* tetragonal NpNCl (P4/nmm), face: (0 0 1): r2SCAN meta-GGA share of the equilibrium shape on its main form of face 73 %, flatness of the equilibrium shape 5.48, elongation of the equilibrium shape 1, share of the equilibrium shape on {001} 73 %